Computed values

Crystal; Case; Functional; Expectation value of the total spin-squared operator S² at r = 0.8 Å; Expectation value of the total spin-squared operator S² at r = 0.9 Å; Expectation value of the total spin-squared operator S² at r = 1 Å; Expectation value of the total spin-squared operator S² at r = 1.1 Å; Expectation value of the total spin-squared operator S² at r = 1.2 Å; Expectation value of the total spin-squared operator S² at r = 1.3 Å
pair of neutral Li and Se atoms in vacuum; different orbitals for different spins, lowest state found; scalar-relativistic r²SCAN; 0.76; 0.76; 0.76; 0.75; 0.75; 0.75